We ran rev-vdW-DF2 on Re1 Te4 W1 in Pmmn and found that its density is 9.443 g/cm³, its mean distance to the nearest neighbour is 2.705 Å, its lattice constant a is 3.414 Å, its lattice constant b is 14.56 Å, its lattice constant c is 6.228 Å and its mean distance from the W site to its 10 nearest neighbours is 2.949 Å.
When Co1 Pt7 in Fm$\bar{3}$m (-2% biaxial strain in the (001) plane) is calculated with PBEsol, the density is 20.62 g/cm³, the mean distance to the nearest neighbour is 2.687 Å, the shortest distance from Pt to its first shell of neighbours is 2.687 Å, the longest distance from Pt to its first shell of neighbours is 2.748 Å and the strain normal to the (001) plane is 2.399 %.
We ran r2SCAN+rVV10 on C2 F6 Mn6 Si1 in P$\bar{3}$1m and found that its density is 4.585 g/cm³, its mean distance to the nearest neighbour is 2.085 Å, its lattice constant a is 5.560 Å, its lattice constant c is 6.708 Å and its mean distance from the Mn site to its 6 nearest neighbours is 2.201 Å.
When Cu1 In1 Sn8 in C222 is calculated with r²SCAN, the density is 7.163 g/cm³, the mean distance to the nearest neighbour is 2.813 Å, the lattice constant a is 6.542 Å, the lattice constant b is 12.11 Å, the lattice constant c is 6.604 Å and the mean distance from the In site to its 8 nearest neighbours is 3.105 Å.
We ran r²SCAN on Bi2 Hf4 In1 Zr2 in Amm2 and found that its density is 11.41 g/cm³, its mean distance to the nearest neighbour is 2.923 Å, its lattice constant a is 4.052 Å, its lattice constant b is 13.31 Å, its lattice constant c is 7.715 Å and its mean distance from the In site to its 9 nearest neighbours is 2.886 Å.
When As2 Mg1 Sn1 in Cm is calculated with r²SCAN, the density is 4.389 g/cm³, the mean distance to the nearest neighbour is 2.582 Å, the lattice constant a is 7.422 Å, the lattice constant b is 4.286 Å, the lattice constant c is 7.393 Å and the β of the conventional cell is 109.6 °.
When Se1 Zr3 in Cmcm is calculated with r²SCAN, the density is 7.032 g/cm³, the mean distance to the nearest neighbour is 2.792 Å, the lattice constant a is 3.691 Å, the lattice constant b is 10.32 Å, the lattice constant c is 8.744 Å and the mean distance from the Zr site to its first shell of neighbours is 3.093 Å.
When Nb1 Pt4 S1 Se9 in P3m1 is calculated with r2SCAN+rVV10, the density is 8.247 g/cm³, the mean distance to the nearest neighbour is 2.517 Å, the lattice constant a is 3.673 Å, the lattice constant c is 27.85 Å and the mean distance from the Nb site to its 6 nearest neighbours is 2.589 Å.